Computed values

Within r²SCAN, Mg-doped polar orthorhombic HfO2 (Pca2₁) with Mg on 3.12% of cation sites and charge-compensating vacancies on 1.56% of O sites (coherently strained (111) film, +3% biaxial, disorder represented by one Hf31MgO63 quasirandom cell, single ferroelectric domain, 1-axis long, 3-axis parallel to the fluorite-referenced polarization) (remark: not checked against measurements) is found to have a stiffness tensor element c44 of 71 GPa, a stiffness tensor element c55 of 26 GPa and a stiffness tensor element c66 of 85 GPa.
polar orthorhombic (Pca21) Hf0.5Zr0.5O2 with Ge on 6.25% of the cation sites ((001) film at +2% biaxial strain, one quasi-random Hf15Zr15Ge2O64 cell, single domain, axis 1 the long one and 3 along the polarization as counted from fluorite) was studied in r2SCAN+rVV10 (remark: not checked against measurements), where its stiffness tensor element c44 equals 79 GPa, its stiffness tensor element c55 equals 31 GPa and its stiffness tensor element c66 equals 78 GPa.
Within r2SCAN+rVV10, polar orthorhombic (Pca21) ZrO2 with Ca on 6.25% of the cation sites and compensating vacancies on 3.12% of the O sites (stress-free, one quasi-random Zr30Ca2O62 cell, single domain, axis 1 the long one and 3 along the polarization as counted from fluorite) (remark: not checked against measurements; the polar phase is strongly distorted) is found to have a stiffness tensor element c44 of 69 GPa, a stiffness tensor element c55 of 58 GPa and a stiffness tensor element c66 of 82 GPa.
Ba-doped polar orthorhombic Hf0.5Zr0.5O2 (Pca2₁) with Ba on 3.12% of cation sites and charge-compensating vacancies on 1.56% of O sites (coherently strained (111) film, -3% biaxial, disorder represented by one Zr16Hf15BaO63 quasirandom cell, single ferroelectric domain, 1-axis long, 3-axis parallel to the fluorite-referenced polarization) was studied in LDA (remark: not checked against measurements), where its stiffness tensor element c44 equals 90 GPa, its stiffness tensor element c55 equals 101 GPa and its stiffness tensor element c66 equals 131 GPa.